First-principles data

beryllium-doped tetragonal HfO₂ (space group P42/nmc) with Be on 3.12% of its cation sites and compensating vacancies on 1.56% of its O sites, clamped to the polar phase's (001) plane at -2% biaxial strain, in its own lowest orientation, one quasi-random Hf31BeO63 cell; LDA (remark: the same calculation in r2SCAN+rVV10 missed its lab check; the tetragonal cell is distorted, and is tetragonal only on average); energy referenced to the polar Pca21 film 7.0 meV per formula unit
CCHCHCHCO adsorbed on the Ir(100) surface; optB88-vdW//rev-vdW-DF2 (remark: the same calculation in rev-vdW-DF2 missed its lab check); E_f [CH₄(g)/H₂O(g)/H₂(g) reference] 4.78 eV